[r²SCAN] FeRuIr [P3m1, trigonal]: bulk modulus = 272 GPa
[r2SCAN+rVV10] MnZrSe3 [P21/m]: energy of formation = -1.27 eV/atom
[r2SCAN+U] Na3CoO4 [Pmn21]: net moment = 0.50 μB/atom
[r2SCAN+U] Ni2Ga2O5 [P4/mmm, tetragonal]: energy of formation = -1.39 eV/atom
[r²SCAN] Y2Ge [Pnnm, orthorhombic]: density = 5.11 g/cm³, energy above competing phases = 81 meV/atom, cohesive energy = 4.78 eV/atom, states at Fermi level = 0.52 per eV per atom
[derived from diffusion Monte Carlo on cohesion (with LDA's fixed nodes) and from the RPA on formation and cohesion (on r2SCAN's orbitals)] β-B2O3 [Cmc21, orthorhombic]: shortfall of the RPA's cohesive energy = 0.43 eV per atom
[HSE] α-PbO2-type GeO2 [Pbcn, orthorhombic]: energy of formation = -1.66 eV/atom; vs lab value: GeO2 (phase not stated): formation enthalpy = -138.7 kcal/mol (crystalline)
[r²SCAN] BaPd3Si5 [C2, monoclinic]: density = 5.72 g/cm³, energy above competing phases = 47 meV/atom, cohesive energy = 4.68 eV/atom, states at Fermi level = 0.26 per eV per atom